According to HSE06 hybrid DFT, calcium magnesium copper selenide (Ca$_{2}$Mg$_{2}$CuSe$_{5}$) (space group Imm2, orthorhombic) has a computed bandgap of 0.00 eV.
At the SevenNet-l3i5 (machine-learned potential) level, palladium telluride (Pd$_{4}$Te) (space group P-42$_{1}$c, tetragonal) shows an elastic constant C$_{44}$ of 22.49 GPa, a highest phonon frequency at q = 0 for the cell used in the calculation of 189.2 cm^-1, a Poisson's ratio (Hill) of 0.408, an isotropic aggregate V$_{P}$ of 3.784 km s⁻¹, a polycrystalline shear wave velocity of 1.491 km s⁻¹ and a θ$_{D}$ from elastic constants of 193.2 K.
According to r2SCAN meta-GGA, a neutral F vacancy ($\mathrm{V_{F}}$) (site 3 of 3) in a sheet of MgSb$_{2}$F$_{8}$ (cell size N$_{atoms}$ = 33) has an out-of-plane distance between the outermost atoms of 2.972 Å, a mean outward NN displacement Δr around the defect of -0.019 Å and a maximum atomic displacement in the host lattice of 0.280 Å.
At the rev-vdW-DF2 level, the (0 1 0) facet of RuPSe (space group P2$_{1}$/c, monoclinic) (film 11.8 angstroms in thickness) shows an IP of 4.96 eV.